DFT results

GGA-PBEsol run on MoSiC2 [R3m], neutral Mo interstitial, 28-atom cell finished: largest shift of a host atom = 1.137 Å